Calculated properties

When a Ga dangling bond (backed by two As and one O) with Zn in place of the Ga near the interface of Al2O3 on cation-terminated In0.5Ga0.5As(001) (depth 0.4 Å in In$_{0.5}$Ga$_{0.5}$As from interface 1, upper cation-terminated In$_{0.5}$Ga$_{0.5}$As(001)/Al$_2$O$_3$ interface) is calculated with HSE06 hybrid DFT (remark: one site in one model; shallow levels aren't counted), the thermodynamically stable charge state for all Fermi levels in the In$_{0.5}$Ga$_{0.5}$As gap is 0.00 e.